Formula  Symmetry  Case  Theory  Remark  Result
reaction NiCp(NO)* → Ni(cyclo[CCHCHCHCH])(NO)* + H* on Al/Ni-terminated NiAl(110) precovered with 4.3 C2H5 per nm²  -  0.94 nm² cell  harmonic transition-state theory on optB88-vdW//rev-vdW-DF2  the same calculation in rev-vdW-DF2 missed its lab check on clean surfaces' barriers; the layer rearranges into a higher form than its reference, and a lower one may exist; the barrier may be too high, as the path starts above the reactants' lowest state; may be too fast, as any rise to the separated fragments isn't counted  log10 k$_f$(200 °C) in s⁻¹ -5.8; log10 k$_f$(300 °C) in s⁻¹ -2.5; log10 k$_f$(400 °C) in s⁻¹ -0.2
a-InGaZnO (In:Ga:Zn = 2:3:1)  -  O atom (bonded to 2 In and 1 Ga; to 2 In and 2 Ga without the defect; 3.11 Å from the defect) at interstitial H (charge +1; as a hydroxyl; nearest metals Ga at 2.6 Å, Zn at 2.6 Å, In at 2.7 Å, In at 2.7 Å and In at 2.7 Å)  DFT-r2SCAN  such values missed their lab check; a learned potential made the glass; the structure isn't a minimum in HSE06; includes a lasting rearrangement of the glass  C_Q(¹⁷O) 5.43 MHz; asymmetry parameter of the nuclear quadrupole interaction 0.12
silicon carbodiimide nitride (Si$_2$CN$_4$)  Aea2  Rh$_{Si}$ center  r2SCAN with HSE06 band edges  the carriers may be the host's own; a charge may not be stable  minimum stable charge state -4 e
amorphous In-Ga-Zn oxide (In:Ga:Zn = 2:1:2)  -  Zn atom (bonded to 4 O at 1.91 to 2.01 Å), defect-free, quenched sample 6  LAK on r2SCAN geometries  such values missed their lab check; a learned potential made the glass  ⁶⁷Zn quadrupole coupling constant (C_Q) 22.9 MHz
non-crystalline Ga-Zn oxide of metal composition Ga:Zn = 1:2  -  O atom (bonded to 4 Zn; 3.72 Å from the defect) at an O vacancy (charge 0; the missing O was bonded to 1 Ga and 3 Zn; nearest metals Zn at 1.4 Å, Ga at 1.7 Å, Zn at 1.9 Å, Zn at 2.4 Å and Zn at 3.4 Å)  DFT-r2SCAN  not checked against measurements; a learned potential made the glass; with the core hole its sign may differ  initial-state O 1s binding energy relative to the average for oxygen in the defect-free film 0.09 eV; O 1s binding energy shift without final-state effects, relative to the same atom in the absence of the defect 0.08 eV
hydroxylated α-cristobalite SiO$_2$(101) (single silanols, 4.9 OH/nm²)  -  band of the O-H stretch of hydrogen-bonded OH bonded to Si (one mode per cell) at the reacting site after the step O-SiMe3* + MoO2Cl2 → O-MoO2Cl* + SiMe3Cl (earlier: SiMe3(NMe2) binds at O-H and loses NMe2 as HNMe2), 1.6 nm² cell  DFT-PBEsol  not checked against measurements; the product may have lower forms  I$_{IR}$ per cell (E ⊥ surface) 190 km/mol
zincblende gallium arsenide  F$\bar{4}$3m  Ag hopping between interstitial positions, path: the lowest for long-range travel, charge +1  DFT-PBEsol  a rival form or path lies close; the same calculation in r2SCAN missed its lab check  lowest principal value of the elastic dipole difference, saddle point minus orientation-averaged ground state (positive = expansive) -0.7 eV; intermediate principal value of the saddle-point elastic dipole tensor relative to the orientation-averaged ground state (positive = expansive) 2.9 eV; largest eigenvalue of ΔP$_{ij}$ = P$_{ij}$(saddle) − ⟨P$_{ij}$(ground state)⟩ averaged over orientations (positive for lattice expansion) 2.9 eV
4H-SiC  P63mc  interstitial Rh, 4H polytype, charge +1, spin 1, about C3v symmetry, nucleus: C with 4 Si at 1.87 to 1.99 Å and 1 Rh at 2.32 Å, 2.32 Å from the atom with the most spin, mean of 3 alike  DD-PBE0 on HSE06 geometries  the ground state is unsure  isotropic HFCC for ¹³C 26.1 MHz; b(¹³C) (where A∥ = a + 2b) 4.72 MHz; net unpaired spin inside the atomic Voronoi polyhedron 0.090 electrons
gaseous GaHEt2  -  name: diethylhydridogallium  binary-encounter-Bethe (BEB) theory on G0W0 levels//ωB97X-D3(BJ)  not checked against measurements  total electron ionization cross section at 10 eV 0.0893 Å²; total electron ionization cross section at 12 eV 0.646 Å²; total electron ionization cross section at 15 eV 2.30 Å²; total electron ionization cross section at 20 eV 6.07 Å²; total electron ionization cross section at 30 eV 11.3 Å²; total electron ionization cross section at 50 eV 15.3 Å²
rhombohedral bismuth telluride  R$\bar{3}$m  Ca$_{Bi}$ center  DFT-HSE06  this method missed its lab check  highest stable charge q 0.00 e; minimum stable charge state -1 e
zircon-type hafnium silicate  -  Sb hopping between interstitial positions, path: the lowest for long-range travel along one line, charge +3  DFT-r2SCAN  not checked against measurements  diffusion barrier 1.82 eV
amorphous In-Ga-Zn oxide (In:Ga:Zn = 1:1:4)  -  O atom (bonded to 1 In, 1 Ga and 1 Zn; 2.79 Å from the defect) at an O vacancy with one H 3.0 Å away (charge -1; as H on metal; the missing O was bonded to 1 In and 2 Zn; the metals nearest to the vacant site are In at 1.5 Å, Zn at 1.7 Å, Zn at 2.6 Å, Ga at 3.1 Å and Zn at 3.1 Å)  LAK on r2SCAN geometries  such values missed their lab check; a learned potential made the glass; metals trap two of the electrons, and in HSE06 such forms are almost never as stable as charge +1  C_Q(¹⁷O) 3.96 MHz